{"formula": "MoPt5Cu4", "sg": "P4/mmm", "case": "(110) surface, 3.9 Å film", "xc": "vdW-DF-cx", "remark": "doubtful: it includes the strain energy of another functional's geometry", "surface energy [J/m2]": 2.60}
{"formula": "AlZr₄As", "sg": "P4/mcc, tetragonal", "case": "(101) facet, 8.4-Å-thick slab", "xc": "r2SCAN+SOC", "work function [eV]": 3.53}
{"formula": "SbBO₃", "sg": "P-1, triclinic", "case": "freestanding sheet, layer count 4", "xc": "MVS", "calculated band gap [eV]": 3.61}
{"formula": "Nb8Pd", "sg": "Fmmm", "case": "(001) surface, 20.6 Å film", "xc": "r2SCAN", "work function [eV]": 4.58}
{"formula": "SnGaPt₄", "sg": "P4/mmm, tetragonal", "case": "(101) facet, 13.7-Å-thick slab", "xc": "r2SCAN+SOC", "calculated band gap [eV]": 0.00}
{"formula": "NbTaZr₂Te₈", "sg": "P-3m1, trigonal", "case": "selenium-on-tellurium substitution (site 1 of 4), 1 in every 24 substituted", "xc": "HSEsol", "density of states within about 0.4 eV of the Fermi level [states/eV per atom]": 0.398}
{"formula": "Co₂LaP₂", "sg": "P4/nmm, tetragonal", "xc": "PET-OMat-S (machine-learned potential)", "formation energy [eV/atom]": -0.98}
{"formula": "Al₃V₂", "sg": "P4/m, tetragonal", "xc": "SevenNet-l3i5 (machine-learned potential)", "volume [Å³/atom]": 14.5}
{"formula": "Sn₃ZrS₅Se₃", "sg": "P3m1, trigonal", "case": "tellurium-on-sulfur substitution (site 3 of 5), 1 in every 15 substituted", "xc": "optB86b-vdW", "remark": "doubtful: it includes the strain energy of another functional's geometry", "substitution energy [eV]": 1.27}
{"formula": "Pt5Ni", "sg": "P-62m", "case": "(10-10) surface, 16.3 Å film", "xc": "HSE06", "remark": "doubtful: the cells may be in different spin or electronic states, so their differences needn't come from the stated change", "density of states within about 0.2 eV of the Fermi level [states/eV per atom]": 0.538, "spin polarisation near the Fermi level [%]": -41.38, "largest spin moment on one atom [μB]": 1.470}
{"formula": "La4AlSbS2", "sg": "P2/m", "xc": "HSE12s", "calculated band gap [eV]": 0.00}
{"formula": "In3GaAl2N6", "sg": "R3", "case": "Si substituting for Ga, 1 in 4", "xc": "rev-vdW-DF2", "calculated widest gap near the Fermi level [eV]": 0.752, "calculated gap between filled and empty levels [eV]": 0.000}